Computed values

Calculations on an unsupported (100) nanosheet comprising 6 cationic layers of orthorhombic Pca21-Hf0.5Zr0.5O2 (polar axis c, Hf and Zr in alternating planes, 1×2 cell, bare, doped with 1 Ca for Hf and 1 O vacancy per 51 Å² cell, dopants in the second cation layer at the face with the lower vacuum level before doping) with r²SCAN+rVV10 (remark: not checked against measurements; includes a move of the O vacancy to the surface) yield a solution energy (taking up rock-salt CaO and giving off monoclinic HfO2) of 0.669 eV per Ca and a change on doping in the vacuum-level step (face with the higher vacuum level before doping minus face with the lower vacuum level before doping) of 0.11 eV.
With LDA on r²SCAN+rVV10 geometries, we obtain for an m-HfO2 (001) slab in vacuum (P21/c, 6 cation layers) (2×1 cell, bare, 1 Ca on Hf sites and 1 O vacancy per 53 Å² cell, dopants in the outermost cation layer) (remark: not checked against measurements) a solution energy (taking up rock-salt CaO and giving off monoclinic HfO2) of -1.210 eV per Ca and a change on doping in the vacuum-level step (face near the dopants minus far face) of -0.88 eV.